First-principles data

PBEsol on HSE06 geometries gives the H_{i}–H_{i} pair in rutile (TiO2) (charge 0, spin 1, about C1 symmetry) a net unpaired spin on all hydrogen atoms combined of 0.00 electrons, a net unpaired spin on all oxygen atoms combined of 0.05 electrons and a net unpaired spin on all titanium atoms combined of 1.95 electrons.
r²SCAN ΔSCF on r²SCAN+rVV10 geometries gives an N atom (in a molecule with no bond to the surface; bonded to 2 C; accepting an H bond from O) of intact adsorbed pyridine on low-cristobalite SiO2 (101) facet carrying trimethylsilyloxy groups at 2.4/nm² and OH at 2.4/nm² (coverage 0.61 per nm²) (remark: not checked against measurements; one of several forms of this termination) a core-level N 1s binding-energy shift (relative to N bonded to 2 C in gaseous pyridine) of -0.10 eV, an initial-state part of the N 1s shift (relative to N bonded to 2 C in gaseous pyridine) of 0.92 eV and a final-state (screening) part of the N 1s shift (relative to N bonded to 2 C in gaseous pyridine) of -1.02 eV.
HSE06 on r²SCAN geometries (VASP) predicts that Ga-site Sn at the (111) ISF in GaP (F-43m) (charge +1, relative to its site in the bulk on the polar fault's lower-energy side) (remark: not checked against measurements; uncertain by about 0.005 eV from the potential step across the fault) has a segregation energy in a hexagonally stacked layer 0.4 Å from the fault centre towards the cation face of -0.030 eV and a segregation energy E_seg (negative if favourable) in locally hexagonal stacking, 2.8 Å from the fault centre on the anion-face side of -0.016 eV.
r²SCAN ΔSCF on r²SCAN+rVV10 geometries gives an O atom (bonded to H and C, and to Ru of the surface; donating an H bond to O) of intact adsorbed iPrOH on (2×2)-O_hcp/Ru(0001) at θ_O = 0.25 (coverage 0.99 per nm²) (remark: not checked against measurements) a core-level O 1s binding-energy shift (relative to O bonded to H and C in gaseous iPrOH, after adding the adsorbate-free surface's work function) of -0.34 eV, an initial-state part of the O 1s shift (relative to O bonded to H and C in gaseous iPrOH, after adding the adsorbate-free surface's work function) of 2.52 eV and a final-state (screening) part of the O 1s shift (relative to O bonded to H and C in gaseous iPrOH, after adding the adsorbate-free surface's work function) of -2.86 eV.
r²SCAN molecular dynamics predicts that the recoil ejection of GeH2 from the surface of (100) face of Si0.5Ge0.5, 2×1 reconstructed and covered with one hydrogen per dimer atom, after gaining 3.3 HF units per square nanometer (kick along the outward normal to the group GeH2 as a whole, which has 2 Ge-Si bonds to the surface and whose Ge lies 3.16 Å below the highest atom, 1.22 nm² cell at 0 K, one trajectory after a recoil of 6.368 eV) has a maximum slab-atom displacement d_max as the GeH2 clears the surface of 2.11 Å.
r²SCAN on HSE06 geometries predicts that the Au_{Si}–C_{Si} pair in diamond cubic Si (charge 0, spin 1/2, about Cs symmetry, nucleus: Si with 4 Si at 2.36 Å, 3.87 Å from the atom with the most spin) (remark: the isotropic part lacks core polarization) has a Si-29 contact hyperfine constant of -16.7 MHz and a ²⁹Si anisotropic HFCC A_aniso (A∥ = A_iso + 2A_aniso) of -3.31 MHz.
CCSD(T)//ωB97X-D3(BJ) predicts that the ionizing electron–GeH(SiH3) collision producing GeH + SiH3⁺ + 2e in the gas phase (remark: not checked against measurements) has a thermochemical onset at 0 K of 10.50 eV.
r²SCAN-D4/SMD//B3LYP-D4 gives Si–Ge bond cleavage in Si(OH)3-GeH3 (a cluster model of SiGe) by OH⁻ in aqueous solution (3 further explicit waters, etchant at 1 mol/L, associative path) (remark: this method missed its lab check) a Gibbs free energy of the reactant complex relative to the separated reactants at 25 °C of -22.3 kJ/mol, a Gibbs free energy of the first transition state (Si-O bond formation and H transfer) relative to the separated reactants at 25 °C of 32.7 kJ/mol, a Gibbs energy change from the separated reactants to the first intermediate (adduct) at 25 °C of 5.8 kJ/mol, a ΔG(isolated reactants → transition state 2) for cleavage of the Si–Ge bond at 25 °C of 6.9 kJ/mol, a Gibbs free energy change at 25 °C from the separated reactants to the second intermediate, with the bond broken and a new group bonded to the central atom of -46.4 kJ/mol and a free energy of the H-transfer transition state TS3 relative to the isolated reactants at 25 °C of -38.1 kJ/mol.